Computed values

crystal, case, functional, remark, "log10 kb (s⁻¹ per site, unit coverages) at 300 °C"
splitting of CH₃* into CH₂* and H* on the (110) face of molybdenum already carrying 5.3 CH₃ per square nanometer, supercell area of 1.12 nm², harmonic transition-state theory on rev-vdW-DF2, "this method missed its lab check on clean surfaces' barriers; the layer rearranges into a higher form than its reference, and a lower one may exist", 4.0
"loss of one H atom from adsorbed SiHF₂ to the Ru(0001) surface, leaving SiF₂* and H*", -, harmonic transition-state theory on optB88-vdW//rev-vdW-DF2, the same calculation in rev-vdW-DF2 missed its lab check on barriers, 12.4